DFT results

bixbyite In2O3 in Ia-3, Si on In's site next to Zn on In's site, charge +1, spin 1/2, on the In site with 6 O at a mean 2.19 Å and the In site with 6 O at a mean 2.19 Å, about C1 symmetry, nucleus: In with 5 O at 2.09 to 2.19 Å, 4.31 Å from the atom with the most spin by hybrid DFT (HSE06) (remark: a lower, rearranged state exists) => indium-115 quadrupole coupling constant eQV_zz/h 284 MHz, EFG asymmetry parameter η 0.54, Voronoi atomic spin population ρ -0.001 electrons, s contribution to the site's PAW-sphere spin magnetisation -0.001 electrons, l = 1 component of the spin population in the atom's PAW sphere -0.001 electrons
InGaZnO4 in P2/m, no. 10, Tc substituting for Ga, Ga and Zn ordered in rows, charge +1, spin 3/2, about Cs symmetry, nucleus: In with 6 O at 2.13 to 2.23 Å, 3.66 Å from the atom with the most spin, mean of 2 alike by DD-PBE0 on HSE06 geometries (remark: the sign means little, as η is near 1) => indium-115 quadrupole coupling constant eQV_zz/h 158 MHz